formula  system  theory  remark  result
Cu(111) (clean surface)  reaction Ru(acac)2(CO)2 → C12H13O6Ru* + H* (by C-H scission; Ru(acac)2(CO)2 = bis(acetylacetonato)dicarbonylruthenium), 10 Pa gas pressure, 1.48 nm² cell  transition-state theory on optB88-vdW//r2SCAN+rVV10  r2SCAN+rVV10 missed its lab check on sticking probabilities; the adsorbed molecule has a nearly broken bond; with estimated vibrations  log10 of the first-order rate constant for reaction of the adsorbed species, in s⁻¹, at 250 °C -3.3
amorphous HfO₂ with 6.7 OH sites per square nanometer on which Ru(PhEt)(Et-chd) has chemisorbed by Ru-O bond formation and H transfer from surface O-H to the Et-chd ligand  reaction Ru(PhEt)(Et-chd·H)* + H2 → Ru(Et-chd·H)(H2)* + PhEt (with further changes of bonds), 10 Pa gas pressure, 1.19 nm² cell  transition-state theory on ωB97M-V//r2SCAN+rVV10  not checked against measurements; a lower path may exist; one patch of a glass that a learned potential made; the precursor's own reaction is doubtful; the saddle covers only part of the step; with estimated vibrations  log10 of the first-order rate constant for reaction of the adsorbed species, in s⁻¹, at 250 °C -2.4
W(110) (clean surface)  reaction HfCl4 → HfCl3* + Cl* at a full inhibitor layer of phenol (bound by phenol → C6H5O* + ½ H2; 2.7 per nm²), less one molecule per cell,, 10 Pa gas pressure, 1.48 nm² cell  transition-state theory on optB88-vdW//r2SCAN+rVV10  not checked against measurements; the product can fall back, so it assumes a further step that takes 1 s; with estimated vibrations  log10(r_net / s⁻¹) per site at 150 °C, competing reactions neglected -6.7; log10(r_net / s⁻¹) per site at 250 °C, competing reactions neglected -5.4; log10(r_net / s⁻¹) per site at 350 °C, competing reactions neglected -4.4
clean TiN(100)  reaction [C6H6N]* + ZrCp(NMe2)3 → NMe2* + [C6H6N]Zr(C5H5)(NMe2)2 (ZrCp(NMe2)3 = (cyclopentadienyl)tris(dimethylamido)zirconium) at a full inhibitor layer of aniline (bound by aniline → C6H6N* + ½ H2; 4.5 per nm²), in-plane cell area 1.78 nm²  optB88-vdW//r2SCAN+rVV10  not checked against measurements; from a constrained structure, not a true saddle  ETS − E(separated reactants) 4.97 eV
methylated amorphous SiO2 (a model of SiOCH), with 2.8 Si-CH3 and 1.4 OH per nm²  bis(acetylacetonato)dicarbonylruthenium adsorbed on a full inhibitor layer of acetic acid (bound by AcOH + OH* → C2H3O2* + H2O; 0.7 per nm²), 1.45 nm² cell  transition-state theory on optB88-vdW//r2SCAN+rVV10  not checked against measurements; crowded by its periodic images; one patch of a glass that a learned potential made; the slab may have a lower form; with estimated vibrations  Arrhenius activation energy of molecular desorption at 250 °C 1.17 eV; log10 k_des (k_des in s⁻¹) for desorption of the intact molecule at 150 °C 4.7; log10 k_des (k_des in s⁻¹) for desorption of the intact molecule at 250 °C 7.4; log10 k_des (k_des in s⁻¹) for desorption of the intact molecule at 350 °C 9.2
w-CoO(0001) with a bridging OH density of 5.7 × 10¹⁴ cm⁻² (Co native oxide model)  reaction O-[C3H9Si]* + Hf(NMe2)4 → O-Hf(NMe2)3* + [C3H9Si]NMe2 (Hf(NMe2)4 = tetrakis(dimethylamido)hafnium) at a full inhibitor layer of (dimethylamino)trimethylsilane (bound by SiMe3(NMe2) + H* → SiC3H9* + C2H7N; 2.8 per nm²), less one molecule per cell,, 10 Pa gas pressure, 1.40 nm² cell  transition-state theory on r2SCAN+rVV10  not checked against measurements; with estimated vibrations  log₁₀ of the Arrhenius prefactor for the surface reaction starting from the adsorbed state, in s⁻¹, at 250 °C 13.1; log10 of the first-order rate constant for reaction of the adsorbed species, in s⁻¹, at 250 °C 3.5
Ru(0001) (clean surface)  reaction CoCp2 → Co(C5H5)* + C5H5* (CoCp2 = bis(cyclopentadienyl)cobalt) at a full inhibitor layer of butanethiol (bound by BuSH → C4H9S* + ½ H2; 5.7 per nm²), less one molecule per cell,, in-plane cell area 1.57 nm²  r2SCAN+rVV10  not checked against measurements; from a constrained structure, not a true saddle; the true top may be higher  ETS − E(separated reactants) 0.88 eV; activation energy from the adsorbed state 1.41 eV; transition-state energy difference between the inhibited and uninhibited surfaces (inhibited − uninhibited, each at its best site) 2.43 eV
a-Al₂O₃ (7.2 OH/nm²)  reaction GaCl3 → GaCl2* + Cl* at a full inhibitor layer of aniline (bound by aniline + OH* → C6H6N* + H2O; 4.5 per nm²), less one molecule per cell,, in-plane cell area 1.11 nm²  ωB97M-V//r2SCAN+rVV10  not checked against measurements; one patch of a glass that a learned potential made; the slab has a lower form; the top may be a constrained point on the way into the layer  ETS − E(separated reactants) -0.97 eV; transition-state energy difference between the inhibited and uninhibited surfaces (inhibited − uninhibited, each at its best site) 0.92 eV